DFT results

1. RhCo in #166: GGA-PBE average DOS within approximately ±0.2 eV of the Fermi level 1.495 states/eV per atom, average Fermi velocity 3.478 10⁵ m/s, spin polarization near the Fermi level -30.73 %, maximum site-projected spin moment 1.868 μB, energy difference ΔE with respect to the P6̄m2 phase 28.59 meV atom⁻¹
2. WC (tungsten carbide) in #186, lattice parameters set to WN values: GGA-PBE (remark: doubtful) average DOS within approximately ±0.2 eV of the Fermi level 0.234 states/eV per atom, average Fermi velocity 3.715 10⁵ m/s
3. VTiSi in #216: r2SCAN meta-GGA average DOS within approximately ±0.2 eV of the Fermi level 0.842 states/eV per atom, average Fermi velocity 3.122 10⁵ m/s, spin polarization near the Fermi level 5.84 %, maximum site-projected spin moment 2.682 μB
4. Hf3NiSi4 in Pm: r2SCAN meta-GGA average DOS within approximately ±0.2 eV of the Fermi level 0.441 states/eV per atom
5. RuCo₂Ni in #187: WC average DOS within approximately ±0.2 eV of the Fermi level 1.160 states/eV per atom, average Fermi velocity 2.920 10⁵ m/s, spin polarization near the Fermi level -34.95 %, maximum site-projected spin moment 1.431 μB
6. Co₃Cu₄Ga in #156: GGA-PBEsol average DOS within approximately ±0.2 eV of the Fermi level 0.615 states/eV per atom, spin polarization near the Fermi level -47.30 %, maximum site-projected spin moment 1.611 μB
7. CuSiP₂ in #122, (001) plane strained biaxially by -1.2%: GGA-PBE average DOS within approximately ±0.2 eV of the Fermi level 0.556 states/eV per atom, energy difference ΔE with respect to the unstrained lattice 1.806 meV atom⁻¹, average in-plane stress (tensile positive) -1.256 GPa
8. WReS₃Te in #156: SCAN average DOS within approximately ±0.2 eV of the Fermi level 0.311 states/eV per atom, spin polarization near the Fermi level 38.27 %, maximum site-projected spin moment 0.505 μB
9. PdNb₂S₆, 2D sheet, biaxially strained in plane by +2.4%: GGA-PBEsol average DOS within approximately ±0.2 eV of the Fermi level 0.147 states/eV per atom
10. FeCo₂Ni in #123: GGA-PBE average DOS within approximately ±0.2 eV of the Fermi level 0.919 states/eV per atom, average Fermi velocity 3.420 10⁵ m/s, spin polarization near the Fermi level -65.97 %, maximum site-projected spin moment 2.709 μB
11. C40 NbSi2 in P6222: DFT-LDA average DOS within approximately ±0.2 eV of the Fermi level 0.388 states/eV per atom
12. Nb₃CP₂ in #164: GGA-PBEsol average DOS within approximately ±0.2 eV of the Fermi level 0.522 states/eV per atom